* SrMgCuBi2 (P3m1): GGA-PBEsol N(E) within ~0.2 eV of E_F 0.444 states/eV per atom